[r²SCAN+rVV10] (2×1) Si0.5Ge0.5(100) with one chlorine atom chemisorbed on each atom of the surface dimers, etch step (*Si)GeCl3 → *SiCl + GeCl2(g) (GeCl2 leaving; once the site has reacted with 2 HCl), on the Ge atom starting with three Ge–Cl bonds (2.15, 2.16, 2.16 Å) and one Ge–Si bond (2.45 Å), rupture of the 2.16 and 2.45 Å bonds, 1.22 nm² per cell (remark: includes the strain of a crowded layer; may include the relief of strain in an etched pit; one random arrangement of the alloy): length of the newly formed Si–Cl bond in the product = 2.09 angstrom
[DFT (r2SCAN)] face-centred cubic copper with a clean, flat (331) surface, 1×1 surface unit cell: relaxation of the surface layer spacing d_12 (positive if it expands) = -14.2 %
[HISS] F_O defect in a-In-Zn-O (In/Zn = 5/1), O site with bonds to Zn (1.87, 1.91 Å) and In (2.03 Å) before defect formation, ε_F at the CBM, μ = ½E(F2) and ½E(O2) (remark: a learned potential made the glass; not checked against measurements; one site in one model; includes a lasting rearrangement of the glass): E_f (q = -1) = 0.76 eV
[r²SCAN + transition-state theory with a kT/h prefactor] Si3≡Si• dangling bond near the Al2O3/Si(001) interface, 0.5 Å into the Si from interface 2, the lower (001) face of Si against Al2O3, total charge 0, reaction: Si• + H2 → Si-H + H (remark: one path at one site in one model; the released atom ends up bonded, not free; the same calculation in HSE06 missed its lab check): base-10 logarithm of the zero-point-corrected forward rate in s⁻¹ at 125 °C = 2.4, base-10 logarithm of the zero-point-corrected forward rate in s⁻¹ at 400 °C = 6.9, log10(k_rev/s⁻¹) with zero-point energy correction at 125 °C = 3.2, log10(k_rev/s⁻¹) with zero-point energy correction at 400 °C = 7.4